compound  space group  system  theory  result
yttrium dodecaboride  No. 225  -  OFR2  near-Fermi-level density of states (DOS, window half-width ≈ 0.4 eV) 0.077 states/eV per atom
Pd2Au5AgHg  P-1  P-1 order with 0% unlike pairs  r2SCAN-L  near-Fermi-level density of states (DOS, window half-width ≈ 0.4 eV) 0.326 states/eV per atom
CoNiAlSi₂  No. 13  -  HSE12s  near-Fermi-level density of states (DOS, window half-width ≈ 0.4 eV) 0.160 states/eV per atom
LuCrB₄  No. 65  on the lattice of ScCrB4  GGA-PBEsol  near-Fermi-level density of states (DOS, window half-width ≈ 0.4 eV) 0.237 states/eV per atom
Ti₉In₂GaN₃  No. 164  -  WC  near-Fermi-level density of states (DOS, window half-width ≈ 0.4 eV) 1.115 states/eV per atom
BaNi₂Zn₃  No. 63  +3.38% shear strain between [001] and [010]  r²SCAN  near-Fermi-level density of states (DOS, window half-width ≈ 0.4 eV) 0.548 states/eV per atom; elastic strain energy 2.914 meV atom⁻¹; shear stress component 1.550 GPa
In₂Au₄BiSb  No. 38  +1.6% uniaxial strain along [010]  GGA-PBEsol  near-Fermi-level density of states (DOS, window half-width ≈ 0.4 eV) 0.384 states/eV per atom; σ_uniaxial (tensile > 0) 0.544 GPa
TiZr2Ru4Ge2Si2  Immm  -  r²SCAN  near-Fermi-level density of states (DOS, window half-width ≈ 0.4 eV) 0.611 states/eV per atom
ordered Hf₀.₅Ti₀.₅As₀.₅Sb₀.₅  No. 156  P3m1 order with 25% unlike pairs  r²SCAN  near-Fermi-level density of states (DOS, window half-width ≈ 0.4 eV) 0.571 states/eV per atom; energy difference ΔE with respect to the P63mc ordered configuration -61.27 meV atom⁻¹
ZnWSe₄  No. 30  -  GGA-PBEsol  near-Fermi-level density of states (DOS, window half-width ≈ 0.4 eV) 0.426 states/eV per atom; energy difference ΔE with respect to the P2/c ordered configuration -3.363 meV atom⁻¹
V₃Se₄  No. 2  +2.25% uniaxial strain along [100]  GGA-PBEsol  near-Fermi-level density of states (DOS, window half-width ≈ 0.4 eV) 0.623 states/eV per atom; largest local magnetic moment (spin contribution) 1.607 Bohr magnetons; elastic strain energy 3.725 meV atom⁻¹; σ_uniaxial (tensile > 0) 3.047 GPa
Ti₅Mo₃C₂N₂  No. 5  +2.25% shear strain between [100] and [010]  optPBE-vdW  near-Fermi-level density of states (DOS, window half-width ≈ 0.4 eV) 0.670 states/eV per atom; elastic strain energy 1.651 meV atom⁻¹; shear stress component 1.915 GPa
NbNi₆Ge₆  No. 191  -  GGA-PBEsol  near-Fermi-level density of states (DOS, window half-width ≈ 0.4 eV) 0.635 states/eV per atom; arithmetic mean of the Voigt and Reuss shear moduli 84.72 GPa; Young's modulus E in the Hill approximation 219.8 GPa; C11 272.2 GPa; C12 119.3 GPa; C13 117.6 GPa
W₃TaS₂Se₄Te₂  No. 156  P3m1 order with 0% unlike pairs  HSE06+D3(BJ)  near-Fermi-level density of states (DOS, window half-width ≈ 0.4 eV) 0.235 states/eV per atom
BaEu₂Cu₆Al₃  No. 12  +2.4% biaxial strain in the (010) plane  HSE12s  near-Fermi-level density of states (DOS, window half-width ≈ 0.4 eV) 0.429 states/eV per atom; DOS spin polarization near E_F -5.85 %; largest local magnetic moment (spin contribution) 7.015 Bohr magnetons
Ni₂Cu₄SnSb₇  No. 6  -  TPSS  near-Fermi-level density of states (DOS, window half-width ≈ 0.4 eV) 0.426 states/eV per atom